DFT results

PdPtPTe3 [C2/m] by HSE06 (remark: doubtful: it includes the strain energy of another functional's geometry) → formation energy referenced to the P3̄m1 phases of Pd₂PTe₃ and Pt₂PTe₃ 5.244 meV/atom